## La$_{2}$Ni$_{5}$C$_{3}$ in #127, holes
r2SCAN+SOC results
remark: The undoped crystal's own electrons and holes change the coefficient by 10 μV/K or more up to 10²¹ per cm³ at 300 K, up to 10²¹ at 600 K and up to 10²¹ at 900 K, and the second set's often at heavier doping and lower temperature too. Those values hang on the overlap, and on giving electrons and holes the same relaxation time. r2SCAN can close a real gap
maximum power factor per unit relaxation time (PF/τ) at room temperature: 17 ×10¹⁰ W/(m K² s)
maximum power factor per unit relaxation time (PF/τ) at 600 K: 27 ×10¹⁰ W/(m K² s)
maximum power factor per unit relaxation time (PF/τ) at 900 K: 16 ×10¹⁰ W/(m K² s)

## CuZn2AlSe4 in I-42m, holes
r2SCAN+SOC results
maximum S²σ/τ at room temperature for abs(S) ≥ 100 μV/K: 13 ×10¹⁰ W/(m K² s)